{"formula": "hexagonal MoSeTe", "sg": "P63mc", "case": "at 4 GPa", "xc": "MS2", "average electron effective mass [m₀]": 0.45}
{"formula": "3R-MoSSe", "sg": "R3m", "case": "+2% uniaxial strain along [11-20]", "xc": "SevenNet-l3i5+D3(BJ) (machine-learned potential)", "strain energy per atom [meV per atom]": 2.826, "applied uniaxial stress (σ > 0 for tension) [GPa]": 2.453}
{"formula": "monoclinic TaNb4C5", "sg": "C2/m", "case": "+1.5% uniaxial strain along [010]", "xc": "PET-OMAD-S (machine-learned potential)", "strain energy per atom [meV per atom]": 2.241, "applied uniaxial stress (σ > 0 for tension) [GPa]": 4.474}
{"formula": "delta′-Ti2N", "sg": "I41/amd", "case": "-2.4% biaxial strain in the (001) plane", "xc": "DFT (PBEsol)", "ε_⊥ (normal to the (001) plane) [%]": 1.385}
{"formula": "TiCo2Hg", "sg": "Fm-3m", "case": "on the lattice of TiCo2Sn", "xc": "r2SCAN meta-GGA", "remark": "doubtful", "magnetic moment [Bohr magnetons per atom]": 0.52}
{"formula": "trigonal SnGeSi", "sg": "P3m1", "xc": "GFN1-xTB (tight binding)", "volume [Å3/atom]": 26.2}
{"formula": "hexagonal Ta3C2Si", "sg": "P63/mmc", "case": "-1.5% biaxial strain in the (0001) plane", "xc": "PET-OMat-S (machine-learned potential)", "strain energy per atom [meV per atom]": 7.108, "average in-plane normal stress (+ tensile, − compressive) [GPa]": -6.084}
{"formula": "trigonal In2GaAsSb2", "sg": "P3m1", "case": "at 1.5 GPa", "xc": "RPBE", "volume [Å3/atom]": 32.0}
{"formula": "Mg2SnBr6", "case": "sheet", "xc": "HSE06 hybrid DFT", "CBM depth below vacuum [eV]": 3.19}
{"formula": "Rb2LiBiCl6", "sg": "P4/mmm", "xc": "PBEsol+D3(BJ)", "E_form [eV per atom]": -1.77}
{"formula": "tetragonal AgZn2InS4", "sg": "I-42m", "xc": "HSE06@PBE", "calculated band gap [eV]": 2.16, "experiment": "Ag0.5In0.5ZnS2 (alloy): optical gap 1.95 eV (solid solution of ZnS and AgInS2)"}
{"formula": "TiO2", "sg": "Fm-3m", "case": "on the lattice of ZrO2", "xc": "RPBE", "average electron effective mass [m₀]": 0.98, "experiment": "unstrained TiO2 (anatase, I41/amd): electron mass 1 m_e (approximate)"}